Calculated properties

Compound, Symmetry, Theory, Lowest q = 0 optical phonon frequency ν_opt (minus sign if imaginary) [1/cm]
Th5Sn3, P63/mcm, PBEsol, 37.75